| Formula | System | Functional | Remark | d(Mo–C) at the transition state for the bond being cleaved [Å] | TS imaginary mode frequency with a frozen slab (absolute value) [1/cm] | net Bader charge of the adsorbate at the transition state [e] | ΔE_ZPE‡ for the forward reaction [eV] |
|---|---|---|---|---|---|---|---|
| reaction MoCp(CO)2(NO)* → Mo(CO)2(NO)* + (Cp)* on Mo(110) precovered with 4.6 H per nm² | cell cross-section 1.75 nm^2 | rev-vdW-DF2 | DFT didn't follow the whole path | 2.30 | 70 | -2.84 | -0.13 |